Simulation summary

When a disordered solid solution of Ti0.7Mn2.3AlC (Pm-3m, No. 221) is calculated with r²SCAN, the mixing enthalpy is 17.4 meV per atom, the solid-solution interaction parameter W is 0.162 eV per shared site, the D_calc is 5.10 g/cm3 and the departure of the cell volume from Vegard's law (positive if larger) is 0.7 %.

We ran r²SCAN on a disordered solid solution of (ScxGd1−x)2O3 (x = 0.125) (Ia-3, No. 206) and found that its mixing enthalpy is 18.1 meV per atom, its solid-solution interaction parameter W is 0.413 eV per shared site, its net spin magnetic moment per atom is 0.00 μB/atom, its D_calc is 7.29 g/cm3 and its departure of the cell volume from Vegard's law (positive if larger) is 0.0 %.

When a disordered solid solution of CuAl(S1−xSex)2 (x = 0.625) (I-42d, No. 122) is calculated with r²SCAN, the mixing enthalpy is 7.3 meV per atom, the solid-solution interaction parameter W is 0.062 eV per shared site, the D_calc is 4.36 g/cm3 and the departure of the cell volume from Vegard's law (positive if larger) is -0.1 %.

We ran r²SCAN on a random alloy of Ta5Si2.25Ga0.75 (I4/mcm) and found that its mixing enthalpy is -24.6 meV per atom, its solid-solution interaction parameter W is -0.350 eV per shared site, its D_calc is 13.24 g/cm3 and its departure of the cell volume from Vegard's law (positive if larger) is 0.0 %.